CuBr(110), top Cu atom (originally bonded to 3 Br) carrying 1 hfac (the surface has 1 Br fewer), in-plane supercell area: 1.78 nm2 by r2SCAN+rVV10 (remark: a state may be metastable; the whole slab distorted, so it may not be the real surface) -> net Bader charge on the Cu atom 0.68 e, total Bader charge on the ligands -0.93 e, outward relaxation of the Cu atom 0.04 Å, shortest bond length between the Cu atom and the surface 2.39 Å, number of unbroken bonds between the Cu atom and the surface 2